First-principles data

[RPBE//rev-vdW-DF2] Al(CH3)Cl2 adsorbed on the Al/Rh termination of RhAl(110) (remark: the same calculation in rev-vdW-DF2 missed its lab check on binding energies; some starts fell apart, so it may be short-lived): harmonic-oscillator adsorption free energy at 10 Pa, 200 °C = 0.52 eV, harmonic-oscillator adsorption free energy at 10 Pa, 300 °C = 0.78 eV, harmonic-oscillator adsorption free energy at 10 Pa, 400 °C = 1.03 eV